Simulation summary

LC-ωPBE-D3(BJ)/SMD//B3LYP-D4 gives silicon nitride Si-N scission by HF2⁻ with NH4⁺ (aqueous, cluster model SiF3-N(SiH3)2) (3 further explicit waters, etchant at 1 mol/L, its parts already together, associative path) (remark: this method missed its lab check; rough, as its top isn't a saddle; ωB97M-V's Si-N barriers are far below those from measured etch rates) a Δ‡G at 25 °C (greatest increase from the reactants or any preceding local minimum) of 33.0 kJ mol⁻¹ and a log10 k (Eyring, per bond, k in s⁻¹, 25 °C, 1 M preassociated etchant) of 7.0. DLPNO-CCSD(T)/CBS//B3LYP-D4 plus ωB97M-V/SMD solvation gives the aqueous cleavage of the Si-Si bond of Si(OH)3-SiH3 (a cluster model of silicon) by F⁻ (1 further explicit water, etchant at 1 mol/L, associative path) (remark: this method missed its lab check; with so few waters the separated reactants lie too high, so the etchant seems too reactive) a Δ‡G at 25 °C (greatest increase from the reactants or any preceding local minimum) of 19.7 kJ mol⁻¹ and a log10 of the reaction rate per bond in 1/s from the Eyring equation at 25 °C with 1 M etchant of 9.3. ωB97M-V/SMD//B3LYP-D4 gives the aqueous cleavage of the Si-N bond of Si(NH2)3-NH2 (a cluster model of silicon nitride) by water (3 further explicit waters, in pure water, an alternative to the lowest path found, associative path) (remark: this method missed its lab check; ωB97M-V's Si-N barriers are far below those from measured etch rates) a Δ‡G at 25 °C (greatest increase from the reactants or any preceding local minimum) of 77.1 kJ mol⁻¹. ωB97M-V/SMD//B3LYP-D4 predicts that the aqueous oxidation of the Ge-Ge bond of GeH2F-GeH3 (a cluster model of germanium) by HO2⁻ (3 further explicit waters, etchant at 1 mol/L, multistep oxidation) (remark: this method missed its lab check; probably too high, as this functional overestimates saddles with a long O-O bond; ωB97M-V's barriers for Ge and SiGe are far above those from measured etch rates) has a Δ‡G at 25 °C (greatest increase from the reactants or any preceding local minimum) of 92.1 kJ mol⁻¹, a log10 of the reaction rate per bond in 1/s from the Eyring equation at 25 °C with 1 M etchant of -3.3 and a log10 of the dilute-limit bimolecular TST rate constant per bond in M⁻¹ s⁻¹ at 25 °C of -1.0. ωB97M-V/C-PCM//B3LYP-D4 predicts that the oxidation by aqueous H2O2 of the Si–Si bond in silicon modeled as a SiH(SiH3)(OH)–SiH3 cluster (3 further explicit waters, etchant at 1 mol/L, an alternative to the lowest path found, multistep oxidation) (remark: this method missed its lab check) has a Δ‡G at 25 °C (greatest increase from the reactants or any preceding local minimum) of 110.5 kJ mol⁻¹. LC-ωPBE-D3(BJ)/SMD//B3LYP-D4 gives the aqueous cleavage of the Si-Cl bond of Si(OSiH3)3-Cl (a cluster model of SiO2 with leftover Cl) by water (helped by HF) (3 further explicit waters, etchant at 1 mol/L, associative path) (remark: this method missed its lab check) a Δ‡G at 25 °C (greatest increase from the reactants or any preceding local minimum) of 61.1 kJ mol⁻¹ and a log10 of the reaction rate per bond in 1/s from the Eyring equation at 25 °C with 1 M etchant of 2.1. LC-ωPBE-D3(BJ)/SMD//B3LYP-D4 predicts that the aqueous cleavage of the Si-H bond of Si(OSiH3)(SiH3)2-H (a cluster model of silicon's native oxide) by water (3 further explicit waters, in pure water, associative path) (remark: this method missed its lab check) has a Δ‡G at 25 °C (greatest increase from the reactants or any preceding local minimum) of 93.9 kJ mol⁻¹ and a per-bond log10 TST rate (rate in s⁻¹) in water alone at T = 25 °C of -3.6. r2SCAN-D4/SMD//B3LYP-D4 gives the aqueous cleavage of the Y-O bond of YCl2(H2O)-OY(OH)2(H2O) (a cluster model of Y2O3) by H3PO4 (3 further explicit waters, etchant at 1 mol/L, a path on which the metal first binds the new group) (remark: this method missed its lab check; the metal has fewer neighbors than in many solids, so may react far more easily than its film; the metal may hold too few waters; ωB97M-V's barriers on metals are below measured ones; forms with a further bridge, which can be much lower, were left out) a Δ‡G at 25 °C (greatest increase from the reactants or any preceding local minimum) of 43.5 kJ mol⁻¹ and a log10 of the reaction rate per bond in 1/s from the Eyring equation at 25 °C with 1 M etchant of 5.2. r2SCAN-D4/SMD//B3LYP-D4 predicts that the aqueous cleavage of the Si-C bond of Si(OH)3-C2H5 (a cluster model of a low-k film, as made or after a plasma) by HF (3 further explicit waters, etchant at 1 mol/L, associative path) (remark: this method missed its lab check) has a Δ‡G at 25 °C (greatest increase from the reactants or any preceding local minimum) of 146.9 kJ mol⁻¹ and a log10 of the reaction rate per bond in 1/s from the Eyring equation at 25 °C with 1 M etchant of -12.9. PBE0-D3(BJ)/SMD//B3LYP-D4 gives the aqueous-phase reaction of two molecules of HF with the Si model cluster Si(SiH3)2(OH)-SiH3 that breaks the Si–Si bond (3 further explicit waters, etchant at 1 mol/L, its parts already together, an alternative to the lowest path found, associative path) (remark: this method missed its lab check) a Δ‡G at 25 °C (greatest increase from the reactants or any preceding local minimum) of 112.9 kJ mol⁻¹. LC-ωPBE-D3(BJ)/SMD//B3LYP-D4 gives the wet-chemical oxidation of the Ge-Ge bond in a Ge(GeH3)3-GeH3 cluster representing germanium by aqueous HO2⁻ (3 further explicit waters, etchant at 1 mol/L, an alternative to the lowest path found, one-step oxidation) (remark: this method missed its lab check; ωB97M-V's barriers for Ge and SiGe are far above those from measured etch rates) a Δ‡G at 25 °C (greatest increase from the reactants or any preceding local minimum) of 149.0 kJ mol⁻¹. r2SCAN-D4/SMD//B3LYP-D4 gives Si–Si bond rupture on H₂O attack in aqueous medium (silicon represented by the cluster Si(OH)3–SiH3) (3 further explicit waters, in pure water, an alternative to the lowest path found, associative path) (remark: this method missed its lab check) a Δ‡G at 25 °C (greatest increase from the reactants or any preceding local minimum) of 94.4 kJ mol⁻¹. PBE0-D3(BJ)/SMD//B3LYP-D4 predicts that attack by H2O2, with retention of its O–O bond, that ruptures the Y–O bond of an Y(OH)2(H2O)-OY(OH)2(H2O) cluster representing Y2O3 in aqueous medium (3 further explicit waters, etchant at 1 mol/L, an alternative to the lowest path found, a path on which the metal first binds the new group) (remark: this method missed its lab check; the metal has fewer neighbors than in many solids, so may react far more easily than its film; the metal may hold too few waters; ωB97M-V's barriers on metals are below measured ones; forms with a further bridge, which can be much lower, were left out) has a Δ‡G at 25 °C (greatest increase from the reactants or any preceding local minimum) of 47.2 kJ mol⁻¹. ωB97M-V/C-PCM//B3LYP-D4 predicts that Si–N bond scission in aqueous Si(CH3)(OH)2-NHSiH3, a molecular model of SiCN, by H2O with the aid of H3PO4 (3 further explicit waters, etchant at 1 mol/L, associative path) (remark: this method missed its lab check; ωB97M-V's Si-N barriers are far below those from measured etch rates) has a Δ‡G at 25 °C (greatest increase from the reactants or any preceding local minimum) of 48.7 kJ mol⁻¹ and a log10 of the reaction rate per bond in 1/s from the Eyring equation at 25 °C with 1 M etchant of 4.3. ωB97M-V/SMD//B3LYP-D4 gives the aqueous cleavage of the Ti-N bond of Ti(NH2)3-NHTi(NH2)3 (a cluster model of a nitrogen-rich nitride of Ti) by H2O2 (keeping its O-O bond) (3 further explicit waters, etchant at 1 mol/L, an alternative to the lowest path found, a path on which the metal first binds the new group) (remark: this method missed its lab check; the metal has fewer neighbors than in many solids, so may react far more easily than its film; the metal may hold too few waters; ωB97M-V's barriers on metals are below measured ones; forms with a further bridge, which can be much lower, were left out) a Δ‡G at 25 °C (greatest increase from the reactants or any preceding local minimum) of 46.6 kJ mol⁻¹. PBE0-D3(BJ)/SMD//B3LYP-D4 gives the aqueous cleavage of the Si-O bond of SiH2(SiH3)-OH (a cluster model of silicon) by H3PO4 (3 further explicit waters, etchant at 1 mol/L, associative path) (remark: this method missed its lab check) a Δ‡G at 25 °C (greatest increase from the reactants or any preceding local minimum) of 50.3 kJ mol⁻¹ and a log10 of the reaction rate per bond in 1/s from the Eyring equation at 25 °C with 1 M etchant of 4.0.